First-principles data

| formula | case | functional | remark | transition-state Ge-Br distance, shorter of the two bonds made [Å] | Ge···Br distance in the TS, longer of the two bonds that form [Å] | TS bond distance of the Br–Br bond cleaved in the reaction [Å] | TS bond distance of the Ge–Ge bond cleaved in the reaction [Å] |
|---|---|---|---|---|---|---|---|
| Ge(100)(2×1) with two F atoms per dimer (one on each Ge) | etch step (*Ge)2(*GeF)GeF + Br2(g) → (*Ge)2GeBrF + *GeBrF (Br2 breaking the Ge-Ge dimer bond), 1.28 nm² surface cell | r²SCAN+rVV10 | a state is metallic, and so sensitive to the k-mesh; its electronic state is in doubt | 2.45 | 3.36 | 2.59 | 2.86 |